First-principles data

Within DFT-PBE, the (010) surface of Ga2AlAsSb2 (Imm2) (8.5 Å film) (remark: doubtful: it includes the strain energy of another functional's geometry) is found to have a surface energy of 0.48 J/m2.
Within DFT-PBEsol, the (001) surface of TiAl (C2/m) (17.3 Å film) is found to have a surface energy of 2.49 J/m2.
a Zn2SSe(11-20) slab (P3m1) (5.8 Å film) was studied in PET-OMat-S+D3(BJ) (machine-learned potential), where its surface energy equals 0.56 J/m2.
Within DFT-PBE, a Sc2InAl2N5(110) slab (C2/m) (11.7 Å film) is found to have a surface energy of 1.89 J/m2.
Experimentally, Pt (Fm-3m) has a mean surface energy of 2.28 J/m² (at the melting point). a fcc Pt(001) slab (15.6 Å film) was studied in EAM (force field), where its surface energy equals 1.65 J/m2.
The (100) surface of Ga2AlNAs2 (Imm2) (7.4 Å film) was studied in PET-OMat-S (machine-learned potential), where its surface energy equals 0.51 J/m2.
Within DFT-PBEsol, a Si3C2Ge(100) slab (C2) (5.0 Å film) is found to have a surface energy of 1.38 J/m2.
The (11-20) surface of hexagonal WO3 (P6/mmm) (5.0 Å film) was studied in DFT-PBEsol (remark: doubtful: it includes the strain energy of another functional's geometry), where its surface energy equals 2.03 J/m2.
Within DFT (LDA), the (100) surface of TaNiAl2 (I-4m2) (7.6 Å film) (remark: doubtful: it includes the strain energy of another functional's geometry) is found to have a surface energy of 2.20 J/m2.
a zincblende ZnO(110) slab (9.8 Å film) was studied in PET-OMAD-S+D3(BJ) (machine-learned potential), where its surface energy equals 1.38 J/m2.
Within DFT-PBEsol, a SnBi(001) slab (Cmce) (6.5 Å film) is found to have a surface energy of 0.38 J/m2.
a BiInAsSb(11-20) slab (R3m) (6.2 Å film) was studied in DFT-PBEsol, where its surface energy equals 0.44 J/m2.
Within DFT-PBE, an AlBP2(100) slab (C2/m) (17.7 Å film) is found to have a surface energy of 0.69 J/m2.
a Hf5Zr(11-20) slab (P-6m2) (7.9 Å film) was studied in PET-MAD-S 1.6 (machine-learned potential), where its surface energy equals 2.05 J/m2.
a Pt2Mo-type MoNi2(110) slab (Immm) (6.3 Å film) was studied in DFT-PBE (remark: doubtful: it includes the strain energy of another functional's geometry), where its surface energy equals 2.23 J/m2.
Within DFT-PBEsol, an InAlGa2S6(010) slab (Cm) (5.5 Å film) is found to have a surface energy of 0.35 J/m2.
a LiAgF2(10-10) slab (R-3m) (3.4 Å film) was studied in PET-MAD-S 1.6 (machine-learned potential), where its surface energy equals 0.88 J/m2.
Within DFT-PBE, the (110) surface of TaTiAl8 (P2/m) (7.6 Å film) is found to have a surface energy of 1.28 J/m2.
Within DFT (LDA), the (110) surface of MgIn (P4/mmm) (13.7 Å film) (remark: doubtful: it includes the strain energy of another functional's geometry) is found to have a surface energy of 0.70 J/m2.
Within DFT-PBE, a LiCuH2(110) slab (I-42d) (4.5 Å film) is found to have a surface energy of 0.56 J/m2.
Within DFT-PBEsol, the (010) face of costibite (CoSbS) (9.7 Å film) is found to have a surface energy of 1.50 J/m2.
a Ru(111) slab (Fm-3m) (8.8 Å film) was studied in DFT-PBEsol (remark: doubtful: it includes the strain energy of another functional's geometry), where its surface energy equals 2.83 J/m2.
a Sr2N(11-20) slab (R-3m) (9.5 Å film) was studied in PET-OMat-S (machine-learned potential), where its surface energy equals 0.45 J/m2.
Within DFT-r2SCAN, an anti-CdCl2-type Y2C(11-20) slab (5.3 Å film) is found to have a surface energy of 1.50 J/m2.